Calculated properties

| Formula | Method | Remark | Distance to the nearest Au atom at the step's foot [Å] | Adatom Bader charge at the step's foot [e] | Absolute Hirshfeld spin magnetic moment at the base of the step [Bohr magnetons] |
|---|---|---|---|---|---|
| single Ti adatom at an A step (with a square microfacet) of Au(111) | r2SCAN+rVV10 | the adatom is metastable, as it's lower once it enters or rearranges the surface | 2.64 | 1.38 | 1.56 |